- WTa2Zr2C5 (Cm, monoclinic), neutral missing Zr atom (VZr) (site 1 of 2), 30-atom supercell: optB88-vdW average DOS within approximately ±0.4 eV of the Fermi level 0.245 states/eV per atom
- Al2Cr(001) slab (I41/amd, tetragonal), 17.3 Å slab: r2SCAN meta-GGA net magnetic moment μ 1.0 μB per atom